* cinnabar-type mercury(II) telluride, Mn_Hg defect, 1 in 12: r²SCAN total magnetic moment per cell 5 μB, largest local magnetic moment (spin contribution) 4.522 μB
* Cs2GeSe3 (space group C2/m), As_Se defect (site 1 of 3), 1 in 18: r2SCAN+D3(BJ) total magnetic moment per cell 1 μB, largest local magnetic moment (spin contribution) 0.418 μB